Simulation summary

SnGe2 (No. 156)
functional: LDA
bulk modulus: 60 GPa

ZrHfH4 (C2/m)
functional: PBEsol
calculated band gap: 0.00 eV

Ca2PbHfO6 (No. 87)
functional: WC
electron effective mass: 0.42 electron masses

GeSb2Se4, sheet
functional: SCAN
calculated band gap: 0.21 eV

ScAgSTe (No. 25)
functional: r²SCAN
remark: doubtful: the gap is so narrow that the bands may be inverted
electron effective mass: 0.49 electron masses

MnFeGa2F10 (C2/m), +1.5% biaxial strain in the (001) plane
functional: PBE
lattice constant a: 10.22 Å
lattice constant b: 3.844 Å
lattice constant c: 9.888 Å
density: 3.831 g/cm³
mean distance to the nearest neighbour: 1.918 Å
shortest distance from Fe to its first shell of neighbours: 1.917 Å

Ag6InSn (No. 123), uniaxial strain ∥ [001]: +2%, transverse dimensions constant
functional: SevenNet-0 (machine-learned potential)
energy relative to the unstrained cell: 2.038 meV/atom
uniaxial stress, positive in tension: 1.655 GPa

Cu3Si (tricopper silicide) (No. 225)
functional: PBEsol
density of states within about 0.2 eV of the Fermi level: 0.221 states/eV per atom
mean Fermi velocity: 10.98 10⁵ m/s

Ge4S3Te (R-3m)
functional: LDA
remark: doubtful: it includes the strain energy of another functional's geometry
formation energy: -0.24 eV per atom

InVNAs (No. 156)
functional: r²SCAN
density of states within about 0.2 eV of the Fermi level: 0.451 states/eV per atom
spin polarisation near the Fermi level: 37.46 %
largest spin moment on one atom: 1.325 μB

In2AlAs2Sb (No. 44), -2% strain applied along the [001] axis
functional: PBEsol
remark: doubtful: the gap is so narrow that the bands may be crossed or inverted
calculated smallest direct gap: 0.085 eV

ordered Sc0.5In0.5N (No. 59)
functional: GW (G0W0 from PBE)
calculated smallest direct gap: 2.497 eV